{"compound": "aqueous Ge-O scission with H3PO4 as the etching species (GeF3-OGe(OH)3 cluster for GeO2)", "system": "associative alternative to the lowest reaction path identified, at 1 M etchant with 3 more explicit waters", "method": "PBE0-D3(BJ)/SMD//B3LYP-D4", "remark": "this method missed its lab check; rough, as a constrained structure stands in for a saddle", "activation free energy at 25 °C (largest rise from the reactants or any earlier minimum) [kJ mol⁻¹]": 46.7}
{"compound": "amorphous SiO2 surface with an OH density of 4.1 nm⁻²", "system": "reaction O-H* + HfCl4 → O-HfCl3* + HCl at a full inhibitor layer of butylphosphonic acid (bound by BuPO3H2 + OH* → PC4H10O3* + H2O; 3.4 per nm²), 1.45 nm² of surface per supercell", "method": "optB88-vdW//r²SCAN+rVV10", "remark": "not checked against measurements; one patch of a glass that a learned potential made; the separated products may be too high; the slab has a lower form", "ΔE_r for non-interacting reactants going to non-interacting products [eV]": -0.12}
{"compound": "amorphous InGaZnO4 with a low mass density of 5.24 g cm⁻³", "system": "24 Ga atoms, defect-free, melt-quenched sample 3", "method": "r²SCAN", "remark": "such values missed their lab check; a learned potential made the glass", "site-averaged absolute value of C_Q for ⁷¹Ga (all Ga sites) [MHz]": 16.7, "mean absolute ⁷¹Ga quadrupolar coupling constant C_Q over the 21 sites coordinated by 4 O atoms [MHz]": 17.0, "mean absolute ⁷¹Ga quadrupolar coupling constant C_Q over the 3 sites coordinated by 5 O atoms [MHz]": 14.7}
{"compound": "monoclinic ordered Sc0.125Al0.875N", "space_group": "Cm", "system": "B_Al defect, ordered alloy, Wyckoff position 4b, coordinated by 4 N at an average distance of 1.89 Å", "method": "HSE06", "remark": "this charge state isn't settled", "closest boron–nitrogen distance, charge state +2 [Å]": 1.57, "magnitude of the B displacement from its lattice site for defect charge +2 [Å]": 0.28, "closest boron–nitrogen distance, charge state +1 [Å]": 1.50, "magnitude of the B displacement from its lattice site for defect charge +1 [Å]": 0.52, "closest boron–nitrogen distance, charge state -1 [Å]": 1.53, "magnitude of the B displacement from its lattice site for defect charge -1 [Å]": 0.75}
{"compound": "elementary step AlHCl2* + * → AlCl2* + H* on Al3Ti(110) with Al termination", "method": "RPBE//rev-vdW-DF2", "reaction barrier measured from the adsorbed reactant [eV]": 0.39, "E_a,app (from the gas-phase reactant) [eV]": -0.88}
{"compound": "removal of one fluorine atom from an isolated MoSF4 molecule to leave MoSF3", "method": "B2GP-PLYP-D3(BJ)//ωB97X-D3(BJ)", "remark": "not checked against measurements", "D_0 [eV]": 4.59}
{"compound": "surface step AlH(N(CH3)3)* → AlH* + N(CH3)3* on the Al/Sc-terminated Al3Sc(111) surface", "method": "rev-vdW-DF2", "remark": "this method puts whole depositions too far uphill", "reaction energy for separately adsorbed reactants and products [eV]": 0.01}
{"compound": "Si(111) surface with each outermost Si atom capped by one H atom", "system": "C atom (in C9H24HfN3; bonded to 2 H, N and C; one of 3 alike) of the adsorbed product of the step Si-H* + Hf(NEtMe)4 → Si-Hf(NEtMe)3* + HNEtMe, coverage = 0.87/nm2", "method": "PBEsol ΔSCF on r²SCAN+rVV10 geometries", "remark": "its lab check passed, but had no case like this; the product may have lower forms", "BE(C 1s) relative to E_vac of the surface prior to adsorption (single-line experimental calibration) [eV]": 290.89}
{"compound": "clean Mo(110)", "system": "MoO2Cl2 adsorbed on a full inhibitor layer of butyl(dimethylamino)dimethylsilane (bound by SiMe2(nBu)(NMe2) → SiC8H20N* + ½ H2; 2.0 per nm²), 1.54 nm² surface unit cell, gas-phase pressure of 10 Pa", "method": "transition-state theory on rev-vdW-DF2//r²SCAN+rVV10", "remark": "not checked against measurements; the adsorbed precursor is ionized, so this holds only at about one per cell; with estimated vibrations", "log10 of the equilibrium site occupancy (fraction of sites) by the intact molecule at 400 °C, neglecting reactions": -6.0}
{"compound": "missing In atom with 3 H atoms added, near the boundary of amorphous HfO2 on amorphous In3GaZn2O8", "system": "distance from interface 1 into the amorphous In3GaZn2O8: 3.2 Å", "method": "HISS", "remark": "one site in one model; includes a wider rearrangement of the stack; a broken-symmetry spin state; not checked against measurements", "total binding energy with respect to 3 isolated H atoms (positive = stable), with the charge state held at +2 [eV]": 13.78, "−ΔE for the capture of 3 free H atoms, E_F at the VBM of a-In3GaZn2O8 [eV]": 13.78}
{"compound": "orthorhombic TiSi (titanium monosilicide)", "space_group": "Pnma", "system": "(2 0 1)-oriented surface, outer planes as cut: Si/TiSi/Ti/Ti at depths of 0.0/0.6/1.2/1.3 Å, axes: 6.5 × 3.6 × 5.0 Å", "method": "optB88-vdW//rev-vdW-DF2", "remark": "not checked against measurements", "vacuum work function [eV]": 4.55}
{"compound": "cubic Ta (elemental tantalum)", "space_group": "Im-3m", "system": "under equibiaxial tensile strain in the (100) plane, relaxed along the normal", "method": "PBEsol", "remark": "not checked against measurements; the functionals may not fail in the same way; a finer k-mesh gives an earlier, lower first peak", "theoretical strength σ_th under biaxial loading (first maximum of true stress vs. strain) [GPa]": 22.6, "biaxial ε_eng at σ_peak [%]": 14}